DFT results

## alpha-Al2O3 [R-3c], F on O's site next to a vacancy of O, charge 0, spin 1/2, about C1 symmetry
PBEsol on HSE06 geometries results
net spin on all the Al atoms: 0.67 electrons
net spin on all the F atoms: 0.09 electrons
net spin on all the O atoms: 0.24 electrons

## aluminum nitride, Al interstitial, q = 0, S = 1/2, approximate Cs symmetry
HSE06 results
net spin on all the Al atoms: 0.65 electrons
net spin on all the N atoms: 0.35 electrons

## alpha-quartz SiO2 [P3221], Al on Si's site, charge 0, spin 1/2, about C1 symmetry
r2SCAN on HSE06 geometries results
remark: HSE06, which gave the structure, may spread the hole too far
net spin on all the Al atoms: -0.01 electrons
net spin on all the O atoms: 1.03 electrons
net spin on all the Si atoms: -0.02 electrons